Computed values

We ran r²SCAN+rVV10 on the reaction O-H* + SiMe2(NMe2)2 → O-SiMe2(NMe2)* + HNMe2 (first ligand exchange) on α-cristobalite SiO2(101) with 4.9 single silanols per nm² (1.63 nm² cell) and found that its zero-point energy correction to the activation energy from the adsorbed state is 0.04 eV, its zero-point correction to E_TS, with the separated reactants as the zero of energy is 0.04 eV, its ZPE contribution to the adsorption energy of the precursor state before reaction is 0.00 eV and its zero-point vibrational contribution to the energy of reaction, from isolated reactants to isolated products is 0.05 eV.
We ran r²SCAN+rVV10 on polar o-phase ZrO2:Ge (12.5% of cations) with the Ge atoms clustered on neighbouring sites (unstrained Zr28Ge4O64 supercell) and found that its average clamped static dielectric constant is 27.1, its ε_aa(0) at fixed strain, a being the long axis is 20.2, its static dielectric tensor component ε_22 at constant strain is 27.6 and its clamped static relative permittivity along the polar axis c is 33.5.
When rutile-phase TiO2 containing 2 Sc in place of Ti and 1 vacant O site per 8 formula units (single-domain (101) thin film coherent with SnO2, at 0 K and constant strain, energetically preferred among sampled configurations, P1 structure, axes of the rutile parent cell) is calculated with GGA-PBEsol (remark: the same calculation in r2SCAN+rVV10 missed its lab check; undoped rutile TiO2 comes out much too soft), the out-of-plane ε_r between E = −1 and +1 MV/cm is 43.5, the electric-field-induced polarisation at 1 MV/cm along the stiffer of the two film-normal directions is 3.75 μC cm⁻² and the stored energy density U (E = 1 MV/cm, out of plane, stiffer polarity) is 1.86 J/cm³.
We ran rev-vdW-DF2 on OH(ads) on Ir(111) (periodic surface cell of 1.03 square nanometres) (remark: lies above a mixture of thinner and denser layers in rev-vdW-DF2) and found that its φ (coverage 13.6 nm⁻²) is 6.04 eV and its average net Bader charge on each adsorbate at 13.6 nm^-2 is -0.34 e.
We ran RPBE//rev-vdW-DF2 on the reaction HMe-amd* → Me-amd* + H* on Al-terminated RuAl(100) (HMe-amd: N,N'-dimethylacetamidine, Me-amd: N,N'-dimethylacetamidinate) and found that its E_a from the adsorbed reactant is 0.73 eV and its E_TS − E(gas-phase reactant) is 0.03 eV.
We ran r²SCAN+rVV10 on a free-standing (101) slab of tetragonal (P42/nmc) ZrO2 with 6 cation layers (indexed on a 3.6 × 3.6 × 5.2 Å cell, bare, doped with 1 La for Zr and 1 interstitial H per 45 Å² cell, dopants in the second cation layer) (remark: this method missed its lab check) and found that its segregation energy E_seg relative to the centre of the film (negative if favourable) is -0.338 eV per La.
We ran PBEsol + Boltzmann transport with a constant mean free path on ScRuGe (P-62m) (r2SCAN structure) (remark: not checked against measurements) and found that its transverse ordinary magnetoresistance Δρ/ρ_0 (three-axis mean, B × mean free path = 100 T·nm) is 0.84 %, its transverse ordinary magnetoresistance Δρ/ρ_0 (three-axis mean, B × mean free path = 1000 T·nm) is 41 %, its ordinary (orbital) longitudinal magnetoresistance averaged over three axes at a field–mean-free-path product of 100 T nm is 0.49 % and its ordinary (orbital) longitudinal magnetoresistance averaged over three axes at a field–mean-free-path product of 1000 T nm is 21 %.
When the C_{i}-Sn_{Si} associate in diamond cubic elemental silicon (lowest-energy structure taken separately for each charge) is calculated with DD-r²SCAN, the trace of the relaxation volume tensor for q = -1, E_F at the VBM is 18.2 Å³, the relaxation volume in charge state -1 with the Fermi level at the conduction band minimum is 20.9 Å³, the min. slope of formation energy vs. (001) biaxial tensile strain across orientational variants of the defect, q = -1, E_F = VBM is -240 meV/%, the largest (most positive) strain derivative of the formation energy among defect orientations, (001) biaxial tension, charge state -1, Fermi level at the valence band maximum is 53 meV/%, the dE_f/dε for uniaxial stress ∥ [110] (ε > 0 in tension, q = -1, E_F = E_VBM, min. over orientations) is -125 meV/% and the max ∂E_form/∂ε for [110] uniaxial stress, tension positive, maximum taken over orientations, charge state q = -1, ε_F = VBM is 68 meV/%.
When a Hf atom (bonded to 6 O at 2.01 to 2.36 Å and 1 Ru at 2.86 Å; 2.7 Å into the amorphous HfO2 from the electrode's outer plane) in a stack of amorphous HfO2 sandwiched between two Ru(0001) electrodes is calculated with LAK ΔSCF on r²SCAN geometries (remark: atoms' shifts narrowly missed their lab check; one small model of the interface; the stack has a lower, rebuilt form; the shift's zero is unsure by a few tenths of an eV; the frozen core made Hf's shifts 21% too large in test molecules), the Hf 4f core-level shift with respect to the mean binding energy in a-HfO2 3–5.5 Å from the metal is -0.43 eV.
We ran r²SCAN-D4//ωB97X-D3(BJ) on the gas-phase dissociation TiCp(OMe)2 → TiCp(OMe) + OCH3 (remark: not checked against measurements) and found that its bond dissociation energy (BDE) at 0 K is 4.38 eV.
We ran rev-vdW-DF2 on CH3CCHC(CH2)O adsorbed on Mo(321) and found that its smallest bond length between C of the adsorbate and Mo of the surface is 2.17 Å, its smallest bond length between O of the adsorbate and Mo of the surface is 2.15 Å, its maximum C-C bond length within the adsorbate is 1.52 Å and its C–O bond length in the adsorbate is 1.38 Å.
When interstitial H in amorphous InGaZnO4 of low density (5.24 g/cm³) is calculated with HSE06 (relaxed in HSE06) (remark: a learned potential made the glass; not checked against measurements; in r2SCAN it would probably ionise first at some sites; a larger cell would probably lower r2SCAN's barrier at some sites), the σ of the lowest single-hop energy barrier over sites, metal-bound H → hydroxyl, charge -1 is 0.44 eV.
We ran r²SCAN on tetragonal HfO2:Sn (P42/nmc, Sn at 6.25% of cations) (epitaxially strained to the (111) plane of the polar phase at -2% biaxial strain, in its own lowest-energy orientation, single Hf30Sn2O64 SQS) (remark: not checked against measurements; the tetragonal cell is distorted, and is tetragonal only on average) and found that its ε_∞ (mean) is 4.59.
When near-interfacial oxygen vacancy in the Al2O3/Al0.25Ga0.75N(0001) system (4.8 Å deep in a-Al2O3 on Ga-face Al0.25Ga0.75N (0001), interface 1, 3 Al neighbours) is calculated with HSE (remark: one site in one model; shallow levels aren't counted; a nearby site is lower; a lower state of another sort isn't counted; a lower structure may be missing), the stable charge state at the VBM of Al0.25Ga0.75N is 2 e and the most stable defect charge when the Fermi energy is at the bottom of the Al0.25Ga0.75N conduction band is 0.00 e.
When interstitial W (W_{i}) diffusion in w-aluminium nitride (path: the lowest for long-range travel within one plane, charge +2) is calculated with r²SCAN (remark: the supercell may bias an open shell's anisotropy; not checked against measurements), the E_m(ΔV/V_0 = -1.5%, hydrostatic strain) is 2.037 eV, the E_m(ΔV/V_0 = +1.5%, hydrostatic strain) is 1.775 eV, the migration energy at -2% biaxial strain in the (001) plane is 2.069 eV, the migration energy at +2% biaxial strain in the (001) plane is 1.706 eV, the activation energy for migration in the most favorable orientation, uniaxially stressed along [100] to -1% strain is 1.869 eV and the activation energy for migration in the most favorable orientation, uniaxially stressed along [100] to +1% strain is 1.870 eV.
When SiI2(ads) on (Co,Si)-terminated CoSi(100) with O preadsorbed at 7.7 nm⁻² (periodic surface cell of 1.17 square nanometres) is calculated with rev-vdW-DF2 (remark: this method missed its lab check on clean surfaces; the surface itself rearranges; the layer rearranges into a higher form than its reference, and a lower one may exist; an adsorbed state may be short-lived; the layer has a lower arrangement that the search missed), the change in adsorbate binding energy from the clean surface (positive = weakened, negative = strengthened) is 0.50 eV.